Calculated properties

crystal & space group & case & functional & remark & result \\
\hline
tetragonal MnFePd3Ni3 & P4mm & - & GGA-PBEsol & - & N(E) within ~0.4 eV of EF 0.764 states/eV per atom; spin polarization near EF -27.34 %; maximum local spin moment 3.705 μB \\
Sc2Hf2Co3 & R-3m & (0001) surface, 14.0 Å film & WC & doubtful: it includes the strain energy of another functional's geometry & E_surf 1.75 J m⁻² \\
Ba2MgS2I2 & I4/mmm & - & PBEsol+D3 & - & formation energy per atom -2.26 eV/atom \\
Mg5Zr4 & I4/mmm & (101) surface, 7.6 Å film & WC & - & N(E) within ~0.2 eV of EF 1.113 states/eV per atom \\
tetragonal Ti3MoCu2 & P4/mmm & (110)-oriented surface, t_film = 4.4 Å & DFT-LDA & - & electron work function 4.54 eV \\
Sc3Al3N2O6 & C2/m & Y substituting for Sc (4-fold site), 1 in 6 & HSE & - & calculated maximum bandgap in the neighbourhood of the Fermi energy 4.173 eV; calculated HOMO-LUMO gap 4.173 eV \\
trigonal barium nitride hydride (Ba2NH) & P-3m1 & C substituting for N, site fraction 1/9 & HSE & doubtful: it includes the strain energy of another functional's geometry & substitutional energy 3.65 eV \\
monoclinic Au5Ag6Ga & C2/m & neutral Ag on the Au site (next to 6 Ag, 4 Au and 2 Ga), 36-atom supercell & r²SCAN & - & average outward breathing displacement of the defect's nearest neighbours -0.003 Å; maximum host-atom displacement Δr_max 0.058 Å \\